Compound & Symmetry & Case & Functional & Energy relative to the unstrained structure [meV/atom] & Mean in-plane normal stress in the tension-positive convention [GPa] \\
\hline
ordered In$_{0.25}$Al$_{0.75}$N & Pm & -1% biaxial strain in the (010) plane & DFT (r2SCAN) & 2.983 & -3.922 \\
GaAl4PSb4 & R3m & +1% biaxial strain in the (0001) plane & DFT (PBEsol) & 2.041 & 1.186 \\
SiS (silicon monosulfide) & Cmc2$_{1}$ & +1% biaxial strain in the (010) plane & r2SCAN+D3(BJ) & 1.800 & 1.308 \\
MgZnO2 & P-4m2 & +2% biaxial strain in the (001) plane, other dimensions held & rigid-ion Morse (force field) & 7.851 & 5.050 \\